Computed values

AlSb (F4̄3m), Cu in an interstitial position / DD-RSH-CAM / closest copper–aluminum distance, charge state +1: 2.61 Å